{"compound": "BaCaOS", "space_group": "P6₃mc", "method": "r²SCAN+D4", "minimum optical phonon frequency ω_min at the Γ point (imaginary modes negative) [cm-1]": 50.56, "average ε∞": 3.682, "long-wavelength index of refraction (isotropic average)": 1.919, "birefringence (ne − no)": -0.009}
{"compound": "HfTiNbGe", "space_group": "P4mm", "system": "on the lattice of HfTiNbSn", "method": "DFT-r2SCAN", "minimum optical phonon frequency ω_min at the Γ point (imaginary modes negative) [cm-1]": 105.3}
{"compound": "W₄Se₅Te₃", "space_group": "P3m1", "system": "+1% uniaxial strain along [1-100]", "method": "rVV10", "minimum optical phonon frequency ω_min at the Γ point (imaginary modes negative) [cm-1]": 13.63}
{"compound": "Nb₂O₅", "space_group": "Pmmn", "method": "PET-MAD-S 1.6+D3(BJ) (machine-learned potential)", "minimum optical phonon frequency ω_min at the Γ point (imaginary modes negative) [cm-1]": 34.63}
{"compound": "Hf2S", "space_group": "P63/mmc", "system": "+1.2% biaxial strain in the (10-10) plane", "method": "DFT-PBEsol", "minimum optical phonon frequency ω_min at the Γ point (imaginary modes negative) [cm-1]": 72.17}
{"compound": "cubic CdSe", "space_group": "F4̄3m", "system": "-1.5% uniaxial strain along [110]", "method": "optB86b-vdW", "minimum optical phonon frequency ω_min at the Γ point (imaginary modes negative) [cm-1]": 163.2}
{"compound": "TaN2F4", "space_group": "P-1", "method": "vdW-DF2", "remark": "doubtful: the cell's symmetry or starting geometry may have kept it from a lower structure", "minimum optical phonon frequency ω_min at the Γ point (imaginary modes negative) [cm-1]": 30.25}
{"compound": "TiNbWCu", "space_group": "Pmmm", "method": "MACE-MPA-0 (machine-learned potential)", "minimum optical phonon frequency ω_min at the Γ point (imaginary modes negative) [cm-1]": 103.5}
{"compound": "CNH₆F", "space_group": "R3m", "method": "HSE06+D3", "minimum optical phonon frequency ω_min at the Γ point (imaginary modes negative) [cm-1]": 125.6}
{"compound": "beta-Al₂TiO₅", "space_group": "Cmcm", "system": "-0.75% biaxial strain in the (100) plane", "method": "DFT-r2SCAN", "minimum optical phonon frequency ω_min at the Γ point (imaginary modes negative) [cm-1]": 178.2, "average ε∞": 3.848, "long-wavelength index of refraction (isotropic average)": 1.962, "observed": "unstrained Al2TiO5 (Cmcm): refractive index 2.025 (at 589 nm, least principal value)"}
{"compound": "VSn₂Se₄Te₂", "space_group": "C2/m", "method": "rVV10", "remark": "not the ground state", "minimum optical phonon frequency ω_min at the Γ point (imaginary modes negative) [cm-1]": -64.81}
{"compound": "Ga₄PAsSb₂", "space_group": "Pmm2", "system": "+1.5% uniaxial strain along [010]", "method": "DFT-r2SCAN", "minimum optical phonon frequency ω_min at the Γ point (imaginary modes negative) [cm-1]": 59.75}